Simulation summary

According to DFT-r2SCAN, Pd4AgInSi [P4/mmm] has a formation energy from the elements of -0.53 eV atom⁻¹.
At the phonons alone in PBEsol, at 300 K level, monoclinic Na2BH4 [P21/m, no. 11] shows a 300 K mean free path of conduction electrons of 6.1 nm.
At the DFT-r2SCAN level, cubic MnRu2P [Fm-3m, no. 225] shows a theoretical density of 9.47 g/cm^3, a crystal binding energy relative to isolated atoms of 5.14 eV atom⁻¹ and a density of states at the Fermi level of 0.587 per eV per atom.
At the DFT-HSE06 level, orthorhombic Cs2PdAs2 [Cmcm, no. 63] shows a calculated band gap Eg of 1.41 eV.
According to r2SCAN, harmonic, LuAl2Si2 [P-3m1] has a lowest optical phonon frequency ω_opt(Γ) in r2SCAN (< 0 if imaginary) of 151 cm^-1, a highest Γ-point phonon frequency without LO-TO splitting (r2SCAN) of 390 cm^-1, a lowest wavenumber of the cell-doubling phonons calculated with r2SCAN (negative if imaginary) of 63 cm^-1, a softest unstable phonon frequency calculated with the r2SCAN functional (negative, or 0 if there is none) of 0 cm^-1, an upper limit of the r2SCAN phonon spectrum of 391 cm^-1 and a r2SCAN phonon frequency averaged over all modes of 239 cm^-1.
According to r2SCAN+rVV10, K3NbWO7 [Pnnm] has a magnetic moment per atom of 0.00 μB/atom.
According to DFT-r2SCAN, La2NiH6 [Fm-3m] has a magnetic moment per atom of 0.00 μB/atom.
At the DFT-r2SCAN level, Na4Li2W3O12 [C2/c] shows a formation energy from the elements of -2.32 eV atom⁻¹.
At the r2SCAN+rVV10, from the optical spectrum level, orthorhombic Au4Sn5 [Imm2, no. 44] shows a plasma frequency ωp of the free electrons of 5.69 eV.
According to DFT-r2SCAN, rhombohedral NaScTi2N4 [R-3m, no. 166] has a magnetic moment per atom of 0.00 μB/atom.
At the DFT-r2SCAN level, tetragonal ZnBeTe2 [I-42d, no. 122] shows an effective hole mass mh* along the direction of largest mass of 0.48 m_e, a separation ΔE between the top valence band and the next lower band at the hole band edge of 0.01 eV and an n-type Fermi surface complexity factor Nv*K* of 2.7.
At the r2SCAN+rVV10 level, MnSbTe2I [P3m1] shows an electron density-of-states effective mass of 0.89 m_e, an effective electron mass mn* in the direction of lowest mass of 0.25 m_e, an effective electron mass mn* in the direction of largest mass of 1.26 m_e, an energy separation to the next conduction band at the CBM of 0.29 eV, a hole density-of-states effective mass of 3.19 m_e and a smallest principal effective mass of holes of 0.55 m_e.
According to DFT-r2SCAN, orthorhombic MgZnTh2N4 [Pmma, no. 51] has a formation energy from the elements of -1.23 eV atom⁻¹.
According to r2SCAN+rVV10, for the best-conducting or the mean polarisation, CaCuGa [Pnma] has an energy ħω_pl of the lowest plasma resonance (highest-conductivity or mean polarisation) of 12.70 eV.
At the r2SCAN+rVV10 level, thortveitite-type Mn2As2O7 shows a formation energy from the elements of -1.68 eV atom⁻¹.
According to DFT-r2SCAN, CoNiSi4 [P4/mmm] has a bulk resistivity at room temperature of 6.4 uOhm cm.
According to DFT-r2SCAN, monoclinic MgCd2TeO6 [P21/c, no. 14] has an atomic volume of 11.5 Å³/atom.
At the PBEsol with the coupling to phonons level, trigonal PdAuBi2 [P-3m1, no. 164] shows a Sommerfeld coefficient of 5.97 mJ/(mol K²).
According to DFT-r2SCAN, Ca4Ga2As2S3 [P63/mmc] has an atomic volume of 23.0 Å³/atom.
At the DFT-r2SCAN level, monoclinic Ni4P11 [Cm, no. 8] shows a theoretical density of 4.16 g/cm^3, an energy above the convex hull of competing phases of 99 meV/atom, a crystal binding energy relative to isolated atoms of 3.98 eV atom⁻¹ and a density of states at the Fermi level of 0.36 per eV per atom.
According to r2SCAN+rVV10, tetragonal LiInSiTe4 [I-4, no. 82] has a formation energy from the elements of -0.45 eV atom⁻¹.
At the r2SCAN+rVV10 level, In2IBr [Fm-3m] shows a magnetic moment per atom of 0.00 μB/atom.
According to DFT-HSE06, trigonal KNaB2C2N2H6 [P-3m1, no. 164] has an atomic volume of 13.9 Å³/atom.
At the r2SCAN with independent particles and HSE06's gap level, orthorhombic RbBr3 [Pnnm, no. 58] shows an IPA optical dielectric constant of 3.82, a constringence of 9.1, a polarization anisotropy of the absorption onset of 0.49 eV and an optical absorption coefficient α at 589 nm of 0.00 per μm.